DFT results

Within r²SCAN+U, NaNi(NO3)2 (R-3) is found to have a net magnetization of 0.10 μB/atom.
Within r²SCAN+U, MgMn2SnO6 (R3) is found to have a net magnetization of 0.80 μB/atom.
Gd3Mg3Hg2Zn (P-62m) was studied in r2SCAN meta-GGA, where its net magnetization equals 0.00 μB/atom.
ScMg3Co8 (P3m1) was studied in r2SCAN meta-GGA, where its net magnetization equals 1.01 μB/atom.
Within r²SCAN+rVV10, GdSI (Pmmn) is found to have a net magnetization of 0.00 μB/atom.
double perovskite La2CuIrO6 (P-1) was studied in r²SCAN+U, where its net magnetization equals 0.20 μB/atom.
Within r2SCAN meta-GGA, HgTcF5 (C2/c) is found to have a net magnetization of 0.00 μB/atom.
Within r²SCAN+U, NaCa2PuO6 (P21/c) is found to have a net magnetization of 0.10 μB/atom.